First-principles data

Q: What does DFT (r2SCAN) give for AgTl2Bi2 (Amm2)?
A: The computed band gap Eg is 0.00 eV.

Q: What does r2SCAN+rVV10 give for BaAu2Po2 (Imm2, No. 44)?
A: The atomic volume is 37.0 A^3/atom.

Q: What does DFT (PBE) give for Ir3InPbS2 (R-3m, No. 166)?
A: The magnetic moment per atom is 0.00 μB per atom.

Experiment gives BiCl3 (phase not stated) a density of 4.76 g/cm³.
Q: What does r2SCAN+D4 give for BiCl3 (bismuth(III) chloride) (Cmcm, No. 63)?
A: The density ρ is 5.16 g/cm³.

Task: estimate the r2SCAN+U result for NaCo2AuO4 (P-3m1, No. 164).
Answer: density ρ 8.22 g/cm³ and energy above the lowest-energy combination of other phases 1 meV atom⁻¹

Task: estimate the DFT (PBEsol) result for ZrSiTe (P4/nmm).
Answer: lowest principal resistivity ρ_min at 300 K (phonon scattering only) 16.42 μΩ-cm, ratio of the resistivity along the least conductive direction to that along the most conductive 4.31, electron-phonon resistivity at 77 K in the Ziman approximation 2.63 μΩ-cm, phonon-limited TCR at 300 K 0.39 % per K, electron momentum relaxation time at 300 K (Drude model) 49.1 fs and unscreened plasma energy ħω_p calculated with the PBEsol functional 2.12 eV

Task: estimate the DFT (LDA) result for Ba5Ga (P4/mmm).
Answer: density ρ 4.66 g/cm³ and DOS at EF 1.57 per eV per atom

Q: What does Boltzmann equation in PET-OMAD (on a structure that the potential relaxed and DFT didn't) give for löllingite (iron diarsenide) (temperature: 300)?
A: The phonon mean-free-path at a normalised accumulated thermal conductivity of 0.5 at 300 K (Peierls–Boltzmann equation, ML interatomic potential) is 45.3 nm.

Q: What does DFT (r2SCAN) give for ordered SrBeAs0.5P1.5 (Imm2, No. 44)?
A: The magnetic moment per atom is 0.00 μB per atom.

Task: estimate the DFT (LDA) result for LiCl (lithium chloride) (Pnma, No. 62).
Answer: reflectivity at 58.4 nm (TDDFT) 4.9 %, reflectivity at 30.4 nm (TDDFT) 0.16 %, TDDFT absorption depth at 58.4 nm 16.1 nm and TDDFT absorption depth at 30.4 nm 610.9 nm

As measured, GaAs (F-43m) has an electron mass of 0.067 m_e (zinc blende, 0 K) and a hole mass of 0.48 m_e (zincblende, 298 K).
Task: estimate the a calculation of effective masses (r2SCAN on HSE06's structure, without spin-orbit coupling) result for zinc-blende gallium monoarsenide (F-43m, No. 216).
Answer: electron effective mass in the lightest direction 0.06 m0, electron effective mass in the heaviest direction 0.06 m0, m*_DOS,e 0.05 m0, CB to CB+1 separation ΔE at the CBM k-point 3.14 eV, minimum energy separation to the next conduction band for states near the CBM 3.02 eV and mean hole effective mass mh* 0.36 m0

Q: What does hybrid DFT (HSE06) give for BaPoO3 (Imma, No. 74)?
A: The computed direct gap Eg^dir is 0.35 eV, the density ρ is 7.78 g/cm³ and the energy above the lowest-energy combination of other phases is 10 meV atom⁻¹.